r²SCAN gives MnRuP in No. 38 a Mn 3d PDOS per atom integrated over occupied states of 5.8, a centre of gravity of the occupied Mn 3d states with respect to the Fermi energy of -2.77 eV, a Ru 4d PDOS per atom integrated over occupied states of 7.3, a centre of gravity of the occupied Ru 4d states with respect to the Fermi energy of -2.87 eV, a P 3p PDOS per atom integrated over occupied states of 3.6 and a centre of gravity of the occupied P 3p states with respect to the Fermi energy of -5.63 eV.